First-principles data

GW (G0W0@r²SCAN) run on Sr3Be2O5 (space group P21/c) finished: computed minimum direct energy gap = 6.54 eV, QP weight at the VBM = 0.78, quasiparticle weight at the conduction band minimum = 0.86, computed E_gap with SO coupling = 6.45 eV, computed lowest direct energy gap with spin–orbit effects = 6.53 eV
DFT-HSE06 run on SrMgSn2Se4 (space group P2/m) finished: computed minimum direct energy gap = 0.80 eV, computed E_gap with SO coupling = 0.76 eV, computed lowest direct energy gap with spin–orbit effects = 0.76 eV
DFT-HSE06 run on CoMn2O9Sr4 (space group P1) finished: computed minimum direct energy gap = 3.59 eV
r²SCAN+rVV10 run on B12H12Zn (space group P-1) finished: computed minimum direct energy gap = 4.77 eV